Calculated properties

1. Na₃Ca₄(PO₄)₃(TeO₃) (P6₃): r2SCAN calculated energy gap 5.27 eV